Computed values

Crystal	System	Method	Remark	Result
homogeneous gas-phase protolytic reaction between NbCl5 and CH3CH2OH producing Nb(CH3CH2O)Cl4 and HCl	-	r²SCAN-D4//ωB97X-D3(BJ)	the same calculation in ωB97M-V missed its lab check on activation energies	singlet TS enthalpy relative to isolated reactants (T = 298 K) -20.4 kJ/mol
homogeneous gas-phase protolytic reaction between TaH2Cl3 and H2 producing TaH3Cl2 and HCl	-	PBE0-D3(BJ)//ωB97X-D3(BJ)	the same calculation in ωB97M-V missed its lab check on activation energies; the saddle lies below the separated products	singlet TS enthalpy relative to isolated reactants (T = 298 K) 125.5 kJ/mol
the gas-phase protolysis CrO2Cl2 + (CH3)2NNH2 → CrO2(CH3N(CH3)NH)Cl + HCl	-	PW6B95-D3(BJ)//ωB97X-D3(BJ)	the same calculation in ωB97M-V missed its lab check on activation energies; part of the path wasn't followed, so the barrier may be higher	singlet TS enthalpy relative to isolated reactants (T = 298 K) 19.9 kJ/mol
the gas-phase ligand exchange WHF5 + SiH4 → WH2F4 + SiH3F	-	ωB97M-V//ωB97X-D3(BJ)	not checked against measurements	singlet TS enthalpy relative to isolated reactants (T = 298 K) 23.8 kJ/mol
the gas-phase protolysis Pt(acac)2 + CH3CH(CH3)OH → Pt(CH3CH(CH3)O)(acac) + Hacac	Hacac: acetylacetone (enol), acac: acetylacetonate	ωB97M-V//ωB97X-D3(BJ)	this method missed its lab check on activation energies; the saddle lies below the separated products	singlet TS enthalpy relative to isolated reactants (T = 298 K) 94.7 kJ/mol
gas-phase protolysis MoO2(acac)2 + N2H4 → MoO2(NH2NH)(acac) + Hacac	Hacac: acetylacetone (enol), acac: acetylacetonate	ωB97M-V//ωB97X-D3(BJ)	this method missed its lab check on activation energies; the saddle lies below the separated products	singlet TS enthalpy relative to isolated reactants (T = 298 K) 8.9 kJ/mol
gas-phase protolysis TaHCp2Cl2 + HCl → TaCp2Cl3 + H2	-	PBE0-D3(BJ)//ωB97X-D3(BJ)	the same calculation in ωB97M-V missed its lab check on activation energies	singlet TS enthalpy relative to isolated reactants (T = 298 K) 84.4 kJ/mol
homogeneous gas-phase protolytic reaction between NbF5 and HBr producing NbBrF4 and HF	-	PBE0-D3(BJ)//ωB97X-D3(BJ)	the same calculation in ωB97M-V missed its lab check on activation energies; the saddle lies below the separated products	singlet TS enthalpy relative to isolated reactants (T = 298 K) 23.6 kJ/mol
the gas-phase ligand exchange SiH2Br2 + AlH3 → SiH3Br + AlH2Br	-	PBE0-D3(BJ)//ωB97X-D3(BJ)	not checked against measurements	singlet TS enthalpy relative to isolated reactants (T = 298 K) -14.8 kJ/mol
homogeneous gas-phase protolytic reaction between WO(CH3O)Cl3 and CH3OH producing WO(CH3O)2Cl2 and HCl	-	r²SCAN-D4//ωB97X-D3(BJ)	the same calculation in ωB97M-V missed its lab check on activation energies	singlet TS enthalpy relative to isolated reactants (T = 298 K) -21.2 kJ/mol
gas-phase formation of SnH3(CH3) and BH2CH3 from SnH2(CH3)2 and BH3 via ligand exchange	-	r²SCAN-D4//ωB97X-D3(BJ)	not checked against measurements	singlet TS enthalpy relative to isolated reactants (T = 298 K) 16.2 kJ/mol
the gas-phase protolysis Hf(OH)3Cl + H2O → Hf(OH)4 + HCl	-	CCSD(T)//ωB97X-D3(BJ)	the same calculation in ωB97M-V missed its lab check on activation energies; the saddle lies below the separated products; its basis overbinds saddles with such heavy atoms, so the barrier is probably too low	singlet TS enthalpy relative to isolated reactants (T = 298 K) 21.1 kJ/mol
gas-phase protolysis Ir(MeCp)(chd) + HBr → Ir(chd)Br + MeCpH	MeCpH: 1-methylcyclopentadiene, chd: 1,3-cyclohexadiene	PBE0-D3(BJ)//ωB97X-D3(BJ)	the same calculation in ωB97M-V missed its lab check on activation energies; the saddle lies below the separated products	singlet TS enthalpy relative to isolated reactants (T = 298 K) 80.5 kJ/mol
gas-phase reaction CoCp2 + SiCl(OSiH3)3 → CoCpCl + Si(OSiH3)3(cyclo[CHCHCHCHCH])	second reactant: a molecular model of a chloride; surface modeled: silica	PBE0-D3(BJ)//ωB97X-D3(BJ)	not checked against measurements	ΔH‡ for the quartet channel at T = 298 K referenced to the isolated reactants 111.5 kJ/mol
gas-phase reaction Hf(MeCp)2(CH3)2 + SiF(OH)(OSiH3)2 → Hf(OSiF(OSiH3)2)(MeCp)(CH3)2 + MeCpH	second reactant: a molecular model of a silanol beside a fluoride; surface modeled: silica; MeCpH: 1-methylcyclopentadiene	ωB97M-V//ωB97X-D3(BJ)	not checked against measurements; part of the path wasn't followed, so the barrier may be higher	singlet TS enthalpy relative to isolated reactants (T = 298 K) 48.4 kJ/mol
gas-phase protolysis Ru(CH3)Cp(CO)2 + N2H4 → Ru(NH2NH)(CH3)(CO)2 + CpH	-	PBE0-D3(BJ)//ωB97X-D3(BJ)	the same calculation in ωB97M-V missed its lab check on activation energies; the saddle lies below the separated products	singlet TS enthalpy relative to isolated reactants (T = 298 K) 85.0 kJ/mol
gas-phase formation of Sn(C2H5)2(CH3)2 and Zn(C2H5)(CH3) from Sn(C2H5)(CH3)3 and Zn(C2H5)2 via ligand exchange	-	ωB97M-V//ωB97X-D3(BJ)	not checked against measurements	singlet TS enthalpy relative to isolated reactants (T = 298 K) 126.7 kJ/mol
gas-phase reaction Cu(acac) + NH3 → CuH(acac)(NH2)	acac: acetylacetonate	ωB97M-V//ωB97X-D3(BJ)	this method missed its lab check on activation energies	activation enthalpy at 298 K relative to the separated reactants on the triplet surface 256.2 kJ/mol
homogeneous gas reaction MoCl4 + GeH3 → MoCl3 + GeH3Cl (abstraction route)	-	PBE0-D3(BJ)//ωB97X-D3(BJ)	the same calculation in ωB97M-V missed its lab check on activation energies	ΔH‡ for the quartet channel at T = 298 K referenced to the isolated reactants -27.8 kJ/mol
gas-phase formation of NbHCl4 and GeH3Cl from NbCl5 and GeH4 via ligand exchange	-	r²SCAN-D4//ωB97X-D3(BJ)	not checked against measurements	singlet TS enthalpy relative to isolated reactants (T = 298 K) 88.8 kJ/mol
homogeneous gas reaction In(CH3)3 + NH2 → In(CH2)(CH3)2 + NH3 (abstraction route)	-	CCSD(T)//ωB97X-D3(BJ)	the same calculation in ωB97M-V missed its lab check on activation energies; its basis overbinds saddles with such heavy atoms, so the barrier is probably too low	activation enthalpy at 298 K relative to the separated reactants on the doublet surface 12.5 kJ/mol
gas-phase ligand exchange Hf(N(CH3)2)3Cp + SiH2Cl2 → Hf(N(CH3)2)2CpCl + SiH2ClN(CH3)2	-	PW6B95-D3(BJ)//ωB97X-D3(BJ)	not checked against measurements	singlet TS enthalpy relative to isolated reactants (T = 298 K) -15.9 kJ/mol
gas-phase formation of Mo(C2H5)2Cl2 and Zn(C2H5)Cl from Mo(C2H5)Cl3 and Zn(C2H5)2 via ligand exchange	-	PW6B95-D3(BJ)//ωB97X-D3(BJ)	not checked against measurements	activation enthalpy at 298 K relative to the separated reactants on the triplet surface -5.7 kJ/mol
the gas-phase oxidative addition Mo(EtCp)2 + H2 → MoH2(EtCp)2	-	r²SCAN-D4//ωB97X-D3(BJ)	the same calculation in ωB97M-V missed its lab check on activation energies	activation enthalpy at 298 K relative to the separated reactants on the triplet surface 54.5 kJ/mol
the gas-phase protolysis WO2Cl2 + CH3C(O)OH → WO2(CH3C(O)O)Cl + HCl	-	PBE0-D3(BJ)//ωB97X-D3(BJ)	the same calculation in ωB97M-V missed its lab check on activation energies; a lower saddle may exist	singlet TS enthalpy relative to isolated reactants (T = 298 K) 23.4 kJ/mol
the gas-phase silylation WBr5 + SiHCl3 → W(SiCl3)Br4 + HBr	-	ωB97M-V//ωB97X-D3(BJ)	not checked against measurements; strong spin-orbit coupling is left out	activation enthalpy at 298 K relative to the separated reactants on the doublet surface 126.8 kJ/mol
homogeneous gas reaction SiH(CH3)3 + CH3 → SiH(CH2)(CH3)2 + CH4 (abstraction route)	-	ωB97M-V//ωB97X-D3(BJ)	this method missed its lab check on activation energies	activation enthalpy at 298 K relative to the separated reactants on the doublet surface 51.2 kJ/mol
homogeneous gas-phase protolytic reaction between WHBr4 and H2 producing WH2Br3 and HBr	-	PBE0-D3(BJ)//ωB97X-D3(BJ) (ωB97X-V for some structures)	the same calculation in ωB97M-V missed its lab check on activation energies; strong spin-orbit coupling is left out	activation enthalpy at 298 K relative to the separated reactants on the doublet surface 73.9 kJ/mol
homogeneous gas-phase protolytic reaction between TaClI4 and HCl producing TaCl2I3 and HI	-	CCSD(T)//ωB97X-D3(BJ)	the same calculation in ωB97M-V missed its lab check on activation energies; its basis overbinds saddles with such heavy atoms, so the barrier is probably too low	singlet TS enthalpy relative to isolated reactants (T = 298 K) 14.8 kJ/mol
homogeneous gas-phase protolytic reaction between MoOCl4 and CH3CH2OH producing MoO(CH3CH2O)Cl3 and HCl	-	CCSD(T)//ωB97X-D3(BJ)	the same calculation in ωB97M-V missed its lab check on activation energies; its basis overbinds saddles with such heavy atoms, so the barrier is probably too low	singlet TS enthalpy relative to isolated reactants (T = 298 K) -4.0 kJ/mol
homogeneous gas-phase protolytic reaction between SiHCl2OH and H2O producing SiHCl(OH)2 and HCl	-	CCSD(T)//ωB97X-D3(BJ)	the same calculation in ωB97M-V missed its lab check on activation energies; part of the path wasn't followed, so the barrier may be higher	singlet TS enthalpy relative to isolated reactants (T = 298 K) 58.0 kJ/mol
homogeneous gas reaction Ti(CH3)Cl3 + CH3 → Ti(CH2)Cl3 + CH4 (abstraction route)	-	ωB97M-V//ωB97X-D3(BJ)	this method missed its lab check on activation energies	activation enthalpy at 298 K relative to the separated reactants on the doublet surface 35.9 kJ/mol